[rev-vdW-DF2] Si(111), with one H on each top Si atom, band of the antisymmetric Mo-O stretch of O bonded to Mo (one mode per cell) at the reacting site after the step Si-H* + MoO2Cl2 → Si-MoO2Cl* + HCl, 1.2 nm² cell (remark: the product may have lower forms): bond length averaged over the stretching bonds = 1.700 angstrom